Calculated properties

Formula & Symmetry & Case & Method & Remark & Result \\
\hline
La₂BiO₂ & I4/mmm & - & r2SCAN & - & volume 23.7 Å³/atom \\
NiSeS & P2₁3 & at 600 K & r2SCAN & - & frequency below which heat is carried (50%) 72 cm-1; frequency below which heat is carried (90%) 130 cm-1 \\
MgPtO₃ & R3c & - & r2SCAN & - & strongest Raman line 381 cm-1; strongest Raman line percent of area 19; strongest Raman line efficiency 640 ×10⁻⁹ per cm per sr; total Raman efficiency 3400 ×10⁻⁹ per cm per sr; mean electronic permittivity 8.14 \\
ilmenite-type MgMnO₃ & - & - & r2SCAN+U & - & rms displacement along one axis at 298 K (Mg) 0.068 Å; rms displacement along one axis at 298 K (Mn) 0.052 Å; rms displacement along one axis at 298 K (O) 0.066 Å \\
MgSb₂Se₄ & C2/m & mobile holes (h⁺) & HSE06 with spin–orbit coupling & - & Seebeck coefficient at 600 K (doping 1e+18 per cm³) 565 μV/K; Seebeck coefficient at 600 K (doping 1e+19 per cm³) 367 μV/K; Seebeck coefficient at 600 K (doping 1e+20 per cm³) 182 μV/K; Seebeck coefficient at 600 K (doping 1e+21 per cm³) 79 μV/K \\
RbYbO₂ & R3̄m & at 600 K & r2SCAN & - & median speed (heat carriers along the worst direction) 1.7 km/s; median lifetime (heat carriers along the worst direction) 5.6 ps \\
Hg(OH)F & P212121 & electrons & HSE06 with spin–orbit coupling & - & highest power factor over relaxation time (300 K) 3.2 ×10¹⁰ W/(m K² s); highest power factor over relaxation time (600 K) 8.9 ×10¹⁰ W/(m K² s); highest power factor over relaxation time (900 K) 16 ×10¹⁰ W/(m K² s) \\
Sr₂MgSnO₅ & Cmc2₁ & - & r2SCAN & - & electronic permittivity 3.62; ionic permittivity 9.60; refractive index 1.90; birefringence 0.103; reflectance below the gap 0.097; electronic polarisability 13.8 Å³ per formula unit \\
InGeAsS & P3m1 & - & r2SCAN+rVV10 and r2SCAN & - & largest longitudinal e 0.20 C/m²; largest longitudinal d 8.3 pC/N; largest shear d 6.8 pC/N; size of hydrostatic d 6.4 pC/N; largest longitudinal g 109 mV m/N; largest thickness coupling k2 1.9 % \\
ordered Ba₀.₅Sr₀.₅PdIn₂ & Amm2 & - & r2SCAN & - & superconducting temperature at other mu star (0.10) 0.14 K; superconducting temperature at other mu star (0.16) 0.00 K \\
Ba₂CaP₂ & P2₁/c & at 300 K & r2SCAN+rVV10 & - & lattice thermal conductivity 1.0 W/(m K); isotopically pure lattice thermal conductivity 1.0 W/(m K); lattice thermal conductivity in 100 nm grains 0.82 W/(m K); lattice thermal diffusivity 0.86 mm²/s; isochoric heat capacity 1.19 MJ/(m³ K); heat capacity weighted anharmonic linewidth percent of frequency 2.6 \\
diantimony trisulfide & C2/m & - & r2SCAN+rVV10 & - & isochoric specific heat at 298 K 0.342 J/(g K) \\
vanadium hemicarbide & P3̄m1 & at 300 K & r2SCAN & - & cubic forces at classical thermal displacements percent of harmonic 12; four phonon percent of heat carrying phonons scattering 5; tunnelling percent of conductivity 0.00 \\
CuPt-ordered In2AsP & R3m & at 600 K & r2SCAN+rVV10 & - & frequency below which heat is carried (50%) 37 cm-1; frequency below which heat is carried (90%) 79 cm-1 \\
Cu₂CdSiTeSe₃ & Cm & mobile electrons & HSE06 with spin–orbit coupling & - & Seebeck coefficient at 900 K (doping 1e+18 per cm³) -414 μV/K; Seebeck coefficient at 900 K (doping 1e+19 per cm³) -231 μV/K; Seebeck coefficient at 900 K (doping 1e+20 per cm³) -117 μV/K \\
Na8CeSi6O18 & R-3m & - & r2SCAN & has imaginary modes & electronic permittivity 2.69; refractive index 1.64; birefringence 0.024; reflectance below the gap 0.059; electronic polarisability 36.2 Å³ per formula unit; highest polar longitudinal frequency 1182 cm-1 \\